Simulation summary

ScPt4 in Imma by r²SCAN → abs. cross section per particle volume (small sphere in water, 400–700 nm) 12 μm²/μm³, abs. cross section per particle volume (small sphere in water, 700–1350 nm) 3.8 μm²/μm³